First-principles data

r²SCAN gives Nb6Fe7Al16 in Fm-3m (element: Al) an average screening contribution to the Al 2p3/2 shift of 0.34 eV.

r2SCAN+U predicts that As2O3 in R3m has a mass per unit volume of 3.53 g cm⁻³. In experiments on As2O3 (amorphous), the density is 3738 kg/m³ (298 K).

r²SCAN gives Ta3N4 in Cmcm a net magnetization of 0.00 μ_B/atom.

PBEsol+DMFT at 600 K with a fixed double counting, paramagnetic gives TiMo2Fe in F-43m (double counting: fixed, kelvin: 600) a paramagnetic DMFT band gap of 0.0 eV, a mass enhancement m*/m from DFT+DMFT of 1.30, a Sommerfeld parameter γ per f.u. in dynamical mean-field theory (DMFT) of 7.4 mJ/(mol K²), a largest PM-state long-lived site magnetic moment along one axis calculated with DMFT of 0.40 μB and a largest unscreened (instantaneous) local moment along one axis within DMFT of 1.86 μB.